orthorhombic PbPtSeTe [#38] | TM | density of states N(E) averaged over approximately EF ± 0.4 eV 0.538 states/eV per atom
Nb2WAl [P4/mmm] | rMS-RPBEl | density of states N(E) averaged over approximately EF ± 0.4 eV 0.713 states/eV per atom
Ag3SbO4 [P-43n] | WC | density of states N(E) averaged over approximately EF ± 0.4 eV 0.400 states/eV per atom
trigonal SnTe (tin telluride) [#156] | r2SCAN+rVV10 | density of states N(E) averaged over approximately EF ± 0.4 eV 0.116 states/eV per atom | highest zone-center phonon frequency of the computed cell 162.2 cm⁻¹
BaRh2Cd [R-3m] | r2SCAN | density of states N(E) averaged over approximately EF ± 0.4 eV 0.695 states/eV per atom | highest zone-center phonon frequency of the computed cell 210.9 cm⁻¹
orthorhombic RuNb [#59] | SG4 | density of states N(E) averaged over approximately EF ± 0.4 eV 1.204 states/eV per atom | isotropically averaged Drude plasma energy 6.197 eV | mean ρ0 × λ over crystal directions 5.792 10⁻¹⁶ Ω m²
tetragonal Pd2NbHf5 [#139] | HSE12 (remark: doubtful: it relaxed to a cell whose proportions differ from the given one's by over 8%) | density of states N(E) averaged over approximately EF ± 0.4 eV 0.613 states/eV per atom | alloy formation enthalpy from the Cmmm parent compounds Nb3Pd and Hf3Pd -27.45 meV per atom
Ti5SnIn2O2 [I4/mmm] | r2SCAN | density of states N(E) averaged over approximately EF ± 0.4 eV 0.787 states/eV per atom | highest zone-center phonon frequency of the computed cell 542.5 cm⁻¹